{"formula": "TiCoCuAl", "sg": "P4mm, tetragonal", "case": "(1 1 0) face, film 9.9 angstroms in thickness", "xc": "PBEsol", "calculated band gap [eV]": 0.00}
{"formula": "Ti4VCN4", "sg": "R3m, rhombohedral", "xc": "PBE", "lattice constant a [Å]": 2.998, "lattice constant c [Å]": 36.70}
{"formula": "SnSi2", "sg": "Cm, monoclinic", "xc": "PBEsol", "mean distance from Sn to its 4 nearest neighbours [Å]": 2.602}
{"formula": "WSeTe", "sg": "P63mc, hexagonal", "case": "two-dimensional crystal, 1 ML", "xc": "LDA", "remark": "doubtful", "electron affinity [eV]": 3.59}
{"formula": "beta-MoGe2", "sg": "I4/mmm", "case": "(101) surface, 12.4 Å film", "xc": "PBE", "work function [eV]": 4.80}
{"formula": "Fe3Co", "sg": "Immm, orthorhombic", "case": "(0 1 0) face, film 5.9 angstroms in thickness", "xc": "PBEsol", "density of states within about 0.2 eV of the Fermi level [states/eV per atom]": 0.872, "spin polarisation near the Fermi level [%]": -52.05, "largest spin moment on one atom [μB]": 2.671}
{"formula": "SnSi3", "sg": "R3m", "case": "Al substituting for Si (next to 4 Si), 1 in 21", "xc": "PBE", "lattice constant a [Å]": 4.067, "lattice constant c [Å]": 20.20, "mean distance from the doped site to its 4 nearest neighbours [Å]": 2.494, "change in volume per atom [%]": 0.586}
{"formula": "LaAgO2", "sg": "R-3m, rhombohedral", "case": "(11-20) face, film 3.8 angstroms in thickness", "xc": "PBE+D3(BJ)", "electron affinity [eV]": 1.85}